First-principles data

HSE06+BSE run on FePO₄ (space group C2) finished: binding energy Eb of the lowest-energy direct exciton = 1.793 eV, lowest dipole-allowed exciton energy = 2.752 eV